Calculated properties

[PBEsol+DMFT] RhNi4 (I4/m), (100) surface, 8.4 Å film: max. long-lived d moment (PM state) = 0.686 Bohr magnetons, instantaneous d-shell moment (maximum over sites) = 1.245 Bohr magnetons, quasiparticle mass enhancement = 2.199
[SevenNet-0 (machine-learned potential)] AgSbHF5 (I4mm): highest Γ-point phonon frequency of the simulation cell = 1739 cm⁻¹
[HSE] CuFeHf2 (Fm-3m), (110) facet, 8.9 Å film: DOS within ~0.2 eV of E_F = 0.523 states/eV per atom, spin polarization around the Fermi energy = -21.48 %, largest local magnetic moment (spin contribution) = 2.330 Bohr magnetons
[GGA-PBEsol] YbAl3B4O12 (R32), neutral B vacancy (site 1 of 2), 40-atom cell (remark: 4f levels left out; 4f moments left out): total magnetic moment per cell = 3 Bohr magnetons, largest local magnetic moment (spin contribution) = 0.736 Bohr magnetons
[GGA-PBEsol] Pt3RhBa8 (R-3m), neutral barium vacancy (V_Ba) (next to 2 Pt and 1 Rh), 24-atom cell: DOS within ~0.4 eV of E_F = 0.624 states/eV per atom
[GGA-PBEsol] CaCl2 (P42/mnm), (101) facet, 10.4 Å film: ionisation energy = 7.2 eV
[HSE] Al2GeTe (I-42d), (110) facet, 10.5 Å film: ionisation energy = 5.2 eV
[r²SCAN] BaLi2SiSTe3 (Cm): mean atomic volume = 30 Å³ per atom
[AM05] Pd9Zr2Ge (P4/mmm), titanium atom occupying a zirconium lattice site (Ti_Zr), 1 in 4: DOS within ~0.4 eV of E_F = 0.266 states/eV per atom
[GGA-PBEsol] KPbP (P63mc), (11-20) surface, 4.1 Å film: ionisation energy = 3.1 eV
[rev-vdW-DF2] TiScP (P4/nmm), (100) facet, 13.0 Å film: DOS within ~0.2 eV of E_F = 1.110 states/eV per atom
[HSE] ordered InP0.5Sb0.5 (P21/m), (010) facet, 11.0 Å film: work function Φ = 4.3 eV
[GGA-PBEsol] Li2HgSiSe4 (Pmn21): mean atomic volume = 24 Å³ per atom
[r²SCAN+SOC] TaNb2W3 (P4/mmm), (110) surface, 6.8 Å film: work function Φ = 4.8 eV
[rVV10] CaS2O6 (R3), 2D form, 1 layer: E_vac − E_CBM = 2.9 eV
[GGA-PBEsol] Cu2La4O (I4/mmm), (100) facet, 9.8 Å film: work function Φ = 2.5 eV
[vdW-DF3-opt1] Ni3Sc3Mg2 (P63/mcm), neutral scandium antisite on the magnesium site (Sc_Mg), 32-atom cell: DOS within ~0.4 eV of E_F = 0.836 states/eV per atom
[r²SCAN+D3(BJ)-ATM] Y3Se2 (R-3c), (10-11) facet, 11.3 Å film: work function Φ = 3.0 eV
[HSE] Li3ClI2 (Imm2), (100) surface, 4.3 Å film: surface energy γ = 0.1 J m-2
[HSE] BiIrS (Pca21), (100) facet, 12.3 Å film (remark: doubtful: it includes the strain energy of another functional's geometry): surface energy γ = 1.0 J m-2
[LAK] CrMoWC3 (Amm2): DOS within ~0.4 eV of E_F = 0.233 states/eV per atom
[HSE] GaZnScCa, thin film exposing the (110) face, about 7 Å thick, with Mg for the outermost Ca: calculated band gap E_g = 0.0 eV
[HISS] RhV (Cmmm), (100) facet, 17.3 Å film (remark: doubtful: it includes the strain energy of another functional's geometry): surface energy γ = 3.3 J m-2
[GGA-PBEsol] Sn6CuAu7Pd2 (Pm), silver atom occupying a gold lattice site (Ag_Au) (site 5 of 7), 14.3% Ag (remark: doubtful: the cells may differ in a second way, such as a distortion that only some of them made, so their differences needn't come from the stated change): DOS within ~0.4 eV of E_F = 0.355 states/eV per atom